Calculated properties

When BaNiN (Pnma) is calculated with GGA-PBEsol, the modulus of rigidity (G) is 24 GPa and the elastic modulus is 64 GPa.
We ran r2SCAN meta-GGA on Lu2Fe3CoSi4 (P4/nmm) and found that its modulus of rigidity (G) is 80 GPa and its elastic modulus is 201 GPa.
When CdZn2S3 (Cc) is calculated with r2SCAN meta-GGA, the modulus of rigidity (G) is 28 GPa and the elastic modulus is 74 GPa.
When FePd2 (I4/mmm) is calculated with r2SCAN meta-GGA, the modulus of rigidity (G) is 63 GPa and the elastic modulus is 169 GPa.
When SnS3 (P21/m) is calculated with r²SCAN+rVV10, the modulus of rigidity (G) is 14 GPa and the elastic modulus is 37 GPa.
We ran r2SCAN meta-GGA on Th2AsS (R-3m) and found that its modulus of rigidity (G) is 43 GPa and its elastic modulus is 115 GPa.
When WReC2 (P63/mmc) is calculated with r2SCAN meta-GGA, the modulus of rigidity (G) is 315 GPa and the elastic modulus is 754 GPa.
When Ba2MgIrO6 (Fm-3m) is calculated with r2SCAN meta-GGA, the modulus of rigidity (G) is 80 GPa and the elastic modulus is 201 GPa.
When CoTeO4 (P21/c) is calculated with r²SCAN+U, the modulus of rigidity (G) is 89 GPa and the elastic modulus is 226 GPa.
We ran r2SCAN meta-GGA on MnCoGa2 (P4/mmm) and found that its modulus of rigidity (G) is 69 GPa and its elastic modulus is 173 GPa.
We ran r²SCAN+rVV10 on Th2TeS (P63/mmc) and found that its modulus of rigidity (G) is 31.9 GPa and its elastic modulus is 86.1 GPa.
When SmCo2Be2 (I4/mmm) is calculated with r2SCAN meta-GGA, the modulus of rigidity (G) is 38 GPa and the elastic modulus is 103 GPa.
When Al2ZrO5 (P-1) is calculated with r2SCAN meta-GGA, the modulus of rigidity (G) is 75 GPa and the elastic modulus is 197 GPa.
When LiAl5S8 (F-43m) is calculated with r2SCAN meta-GGA, the modulus of rigidity (G) is 43 GPa and the elastic modulus is 110 GPa.
We ran r²SCAN+D4 on W26S53 (P1) and found that its modulus of rigidity (G) is 31 GPa and its elastic modulus is 77 GPa.
When PbSn6GeS8 (R3) is calculated with r²SCAN+rVV10, the modulus of rigidity (G) is 8 GPa and the elastic modulus is 21 GPa.